* M-phase (P21/c) ZrO₂ (011) film with 8 layers of metal ions and vacuum on both sides, both surfaces substituted, each with 1 × (3 O → 2 N) per 38 Å²: r²SCAN+rVV10 (remark: not checked against measurements; the k-mesh can miss a band edge) ionisation energy (mean of both faces) 5.19 eV, electron affinity (mean of both faces) 1.81 eV, calculated band gap (counting any surface states) 3.38 eV
* a free-standing (101) film of 8 cation layers cut from polar orthorhombic (Pca21) HfO2, polar axis c, with 3 × (O added as a peroxide) on each face per 36 Å² cell: one-shot HSE06 on r²SCAN+rVV10 orbitals and geometries (remark: not checked against measurements; it may have no barrier to the lower form; only metastable; the k-mesh can miss a band edge) ionisation energy (polarization's positive face) 5.37 eV, ionisation energy (polarization's negative face) 8.25 eV, electron affinity (polarization's positive face) 2.85 eV, electron affinity (polarization's negative face) 5.72 eV, calculated band gap (counting any surface states) 2.52 eV